{"formula": "Hf3Pt2SSe9", "sg": "P3m1", "xc": "DD-r2SCANH", "calculated bandgap [eV]": 0.86}
{"formula": "Ba8SiGe3O16", "sg": "Pm", "xc": "LDA", "remark": "doubtful: it includes the strain energy of another functional's geometry", "enthalpy of mixing ΔH_mix from the Pnma end members Ba2SiO4 and Ba2GeO4 [meV atom⁻¹]": 2.583}
{"formula": "Sr4GeSI2", "sg": "P2/m", "xc": "optB88-vdW", "atomic volume [Å³ per atom]": 35.8}
{"formula": "Ba2Zn", "sg": "Amm2", "xc": "HISS", "DOS within ~0.2 eV of E_F [states/eV per atom]": 0.768, "mean carrier speed at the Fermi energy [10⁵ m/s]": 3.536}
{"formula": "layered LiCoO2", "sg": "R-3m", "case": "uniaxially strained by +2.4% along [1-100]", "xc": "SCAN+rVV10", "energy relative to the unstrained structure [meV atom⁻¹]": 5.076, "uniaxial tensile stress (negative in compression) [GPa]": 8.995}
{"formula": "BaLaCu2As2", "sg": "P-3m1", "xc": "mBEEF", "DOS within ~0.2 eV of E_F [states/eV per atom]": 0.473}
{"formula": "Rh2PtCuAl4", "sg": "R-3m", "xc": "LDA", "atomic volume [Å³ per atom]": 13.1}
{"formula": "SrPtAs", "sg": "I41md", "xc": "r²SCAN", "c-axis resistivity–mean free path product [10⁻¹⁶ Ω m²]": 29.34, "energy relative to the P63/mmc phase [meV atom⁻¹]": -9.40}